Calculated properties

gas-phase dissociation Ga(O)Me⁺ → GaMe⁺ + O | ωB97M-V//ωB97X-D3(BJ) (remark: not checked against measurements) | energy change on dissociation at 0 K: 2.90 eV
wurtzite CdSe (space group P63mc, no. 186), substitutional Gd on the Cd site | HSE06 hybrid DFT (remark: this method missed its lab check) | q_max (stable charge states): 1 e | minimum stable charge q_min: 0.00 e